Calculated properties

1. Al$_{0.75}$Sc$_{0.25}$N (wurtzite), Si content 6.25% of cation sites, compensating cation vacancies 2.08% of cation sites, (0001) film at -3% biaxial strain, one quasi-random Al32Sc12Si3N48 cell, single domain: r2SCAN+rVV10 clamped-ion piezoelectric constant e33 -0.67 C m⁻², internal-strain part of the piezoelectric stress constant e33 2.10 C m⁻², elastic stiffness coefficient C33, clamped-ion contribution 448 GPa
2. beta-Ga2O3 [C2/m], Ni migration by the interstitial mechanism, path: the lowest for long-range travel along one line, charge +2: HSE06 hybrid DFT (remark: not checked against measurements) activation barrier for hopping 0.63 eV